According to r²SCAN on HSE06 geometries, the carbon-carbon pair (C_Si–C_i) in Si (charge -1, spin 1/2, about C2v symmetry, nucleus: Si with 4 Si at 2.35 to 2.36 Å, 9.24 Å from the atom with the most spin, mean of 4 alike) (remark: rough, as it's sensitive to the k-mesh; the isotropic part lacks core polarization) has a ²⁹Si a_iso of -4.94 MHz and an A_dip(²⁹Si) (A∥ = A_iso + 2A_dip) of -0.16 MHz.
According to r²SCAN on HSE06 geometries, the vacancy-hydrogen pair (Vac_Si–H_i) in 4H-CSi (4H polytype, charge -1, spin 1, on the hexagonal site of Si, about C3v symmetry, nucleus: Si with 4 C at 1.83 to 1.91 Å, 1.83 Å from the atom with the most spin, mean of 6 alike) (remark: the isotropic part lacks core polarization) has a ²⁹Si a_iso of 11.0 MHz and an A_dip(²⁹Si) (A∥ = A_iso + 2A_dip) of -0.43 MHz.
At the PBEsol on HSE06 geometries level, the carbon-phosphorus pair (CN–PSi) in β-N4Si3 (space group #176) (charge -1, spin 1/2, on the N site with 3 Si at a mean 1.74 Å, about Cs symmetry, nucleus: Si with 4 N at 1.68 to 1.74 Å, 3.0 Å from the atom with the most spin, mean of 2 alike) (remark: this charge is never the stable one; the isotropic part lacks core polarization) shows a ²⁹Si a_iso of -94.3 MHz and an A_dip(²⁹Si) (A∥ = A_iso + 2A_dip) of -6.20 MHz.
According to PBEsol on HSE06 geometries, the nitrogen-copper pair (N_O–Cu_i) in α-quartz O2Si (space group #154) (charge -1, spin 1/2, about C1 symmetry, nucleus: Si with 4 O at 1.65 to 1.74 Å and 1 Cu at 2.31 Å, 2.31 Å from the atom with the most spin) (remark: this charge is never the stable one; the isotropic part lacks core polarization) has a ²⁹Si a_iso of -314 MHz and an A_dip(²⁹Si) (A∥ = A_iso + 2A_dip) of -19.4 MHz.
At the DD-PBE0 on HSE06 geometries level, substitutional zinc on the silicon site (ZnSi) in sinoite (N2OSi2) (charge +1, spin 3/2, about C1 symmetry, nucleus: Si with 1 O at 1.61 Å and 3 N at 1.70 to 1.74 Å, 1.74 Å from the atom with the most spin, mean of 3 alike) (remark: not fully relaxed; the isotropic part lacks core polarization) shows a ²⁹Si a_iso of 10.3 MHz and an A_dip(²⁹Si) (A∥ = A_iso + 2A_dip) of 0.15 MHz.